First-principles data

PBEsol run on TiO2 in Pna21, +2% uniaxial strain along [010], other dimensions held finished: energy relative to the unstrained cell = 3.328 meV/atom, uniaxial stress, positive in tension = 2.208 GPa
PBEsol run on NaAg2BiBr3Cl3 in P1 (remark: without LO-TO splitting) finished: highest zone-center phonon = 228 cm⁻¹
PBEsol run on cubic MnZrF6, +1% biaxial strain in the (001) plane (remark: doubtful: two programs disagree under PBEsol) finished: lowest optical phonon at the zone centre (negative if imaginary) = 38.80 cm⁻¹
r²SCAN run on YCu4Al2 in I4/mmm finished: resistivity from phonons at 300 K (in the basal plane) = 14.48 μΩ cm, resistivity from phonons at 300 K (along c) = 15.99 μΩ cm, electron-phonon coupling constant λ = 0.320, electrons' mean free path at 300 K = 9.657 nm